Calculated properties

Formula, Space group, Case, Functional, Electronic DOS in a window of about ±0.4 eV centered on the Fermi energy [states/eV per atom]
IrSn₂, Fm-3m, "substitutional Cd impurity at the Sn site, substitution level 1/16", DFT-PBE, 0.457
TiAl, P-6m2, "substitutional Pb impurity at the Al site, substitution level 1/18", DFT-PBE, 1.087